{"formula": "monoclinic As₂Se₃", "case": "interstitial tungsten atom (Wᵢ)", "xc": "DD-RSH-CAM", "remark": "a lower state may be missing; this method missed its lab check on levels", "emission bandwidth at 300 K for electron capture by a center of charge +1 [eV]": 0.22}
{"formula": "α-cristobalite SiO₂(101) surface with 4.9 single silanols/nm²", "case": "etch step (*O)3SiCl + H2O(g) → (*O)3Si(OH) + HCl(g) (H2O replacing Cl), supercell cross-section 1.63 nm²", "xc": "RPBE//r2SCAN+rVV10", "remark": "not checked against measurements", "energy of adsorption before reaction (negative = favourable) [eV]": -0.40, "relative energy of the separated products (separated reactants = 0) [eV]": -0.14, "energy change on forming the adsorbed products from the separated reactants [eV]": -0.28, "desorption energy of the gas-phase product [eV]": 0.14}
{"formula": "bare a-InGaZnO₄ surface", "case": "O atom (bonded to C, and to Ga of the surface) of intact adsorbed CO2, areal coverage of 0.86 per square nanometer", "xc": "HSE06 ΔSCF on r2SCAN+rVV10 geometries", "remark": "its lab check passed, but had no case like this; one small patch, and a learned potential made the glass; a bond of the surface opens", "O 1s XPS peak position on a binding-energy scale zeroed at the adsorbate-free surface's vacuum level and calibrated with one measured line [eV]": 538.12, "O 1s binding energy shift relative to the substrate peak [eV]": 2.08}
{"formula": "beta-Si3N4", "sg": "P63/m", "case": "Ge on Si's site next to O on N's site, charge -1, on the N site with 3 Si at 1.73 Å, atom: Si with 1 O at 1.63 Å and 3 N at 1.73 to 1.74 Å, 1.6 Å from the defect", "xc": "HSE06 ΔSCF on r2SCAN geometries", "remark": "such values missed their lab check; the frozen core may make Si's shifts 10 to 20% too large", "ΔEB(Si 2p) relative to the perfect crystal [eV]": -0.11}
{"formula": "amorphous multicomponent oxide with In, Ga and Zn cations in a mole ratio of 1:1:2", "case": "Zn atom (bonded to 4 O; 3.86 Å from the defect) at an O vacancy holding two H (charge 0; as two H on metals; the missing O was bonded to 2 In and 2 Zn; nearest metals Zn at 2.1 Å, Zn at 2.2 Å, In at 2.2 Å, In at 2.5 Å and Zn at 3.5 Å)", "xc": "LAK on r2SCAN geometries", "remark": "such values missed their lab check; a learned potential made the glass", "⁶⁷Zn NQCC (C_Q) [MHz]": 11.4}
{"formula": "gas-phase reaction CH3CH2CHCH2 → CH2CHCH2 + CH3", "xc": "a collision-limit estimate on CCSD(T)//PBE0-D3(BJ) with Lindemann falloff", "remark": "not checked against measurements; the program warned about an electronic state", "decadic logarithm of the maximum rate coefficient in s⁻¹ at 300 °C in 100 Pa of N₂": -10.0}
{"formula": "gaseous AsO", "case": "name: arsenic monoxide", "xc": "B2GP-PLYP-D3(BJ)//ωB97X-D3(BJ)", "remark": "not checked against measurements", "vertical IE [eV]": 8.25, "adiabatic ionization potential [eV]": 8.26, "VEA [eV]": 1.08, "EA (adiabatic) [eV]": 1.24, "vertical detachment energy (VDE) of the anion [eV]": 1.26}
{"formula": "isolated neutral K–Y atom pair", "case": "lowest-energy state found, separate α and β spatial orbitals", "xc": "scalar-relativistic r2SCAN", "mean-square total spin ⟨S²⟩ at a distance of 1.2 Å": 1.00, "mean-square total spin ⟨S²⟩ at a distance of 1.3 Å": 1.01, "mean-square total spin ⟨S²⟩ at a distance of 1.4 Å": 2.11, "mean-square total spin ⟨S²⟩ at a distance of 1.5 Å": 2.01, "mean-square total spin ⟨S²⟩ at a distance of 1.6 Å": 2.01, "mean-square total spin ⟨S²⟩ at a distance of 1.8 Å": 2.04}
{"formula": "O-deficient, Sr-doped monoclinic Hf₀.₅Zr₀.₅O₂ (P21/c), 3.12% of cation sites holding Sr and 1.56% of O sites empty for charge neutrality", "case": "lattice-matched to the polar phase's (001) plane under +1% biaxial strain, own minimum-energy orientation, cation disorder from a single Zr₁₆Hf₁₅SrO₆₃ SQS", "xc": "r2SCAN+rVV10", "ECN of O": 3.4, "mean interatomic distance from O to its bonded neighbors [Å]": 2.141}
{"formula": "ordered In₀.₇₅Al₀.₂₅As", "sg": "P-43m, cubic", "case": "interstitial sodium atom (Naᵢ), ordered phase of the alloy", "xc": "r2SCAN+rVV10 with HSE06 band edges", "remark": "a lower state may be missing", "highest stable defect charge state [e]": 1, "lowest thermodynamically stable charge state [e]": 0.00}
{"formula": "reaction 5 Mo((CH3)3CN)2(N(CH3)2)2(g) + 3 SiCl4(g) → Mo5Si3(s) + 10 CH3C(CH2)CH3(g) + 10 CH3NCH2(g) + 4 H2(g) + 5 N2(g) + 12 HCl(g)", "xc": "optB88-vdW//rev-vdW-DF2", "remark": "this method missed its lab check, putting depositions too far uphill", "electronic reaction energy ΔEr [eV]": 27.06, "free energy change of the reaction at 200 °C, 1 bar of each gas [eV]": -0.29, "free energy change of the reaction at 300 °C, 1 bar of each gas [eV]": -5.21, "free energy change of the reaction at 400 °C, 1 bar of each gas [eV]": -10.13}
{"formula": "isolated neutral Ar–Ge atom pair", "case": "lowest-energy state found, separate α and β spatial orbitals", "xc": "scalar-relativistic r2SCAN", "mean-square total spin ⟨S²⟩ at a distance of 0.2 Å": 6.01, "mean-square total spin ⟨S²⟩ at a distance of 0.25 Å": 2.00, "mean-square total spin ⟨S²⟩ at a distance of 0.3 Å": 2.00, "mean-square total spin ⟨S²⟩ at a distance of 0.35 Å": 0.00, "mean-square total spin ⟨S²⟩ at a distance of 0.4 Å": 0.00, "mean-square total spin ⟨S²⟩ at a distance of 0.45 Å": 2.01}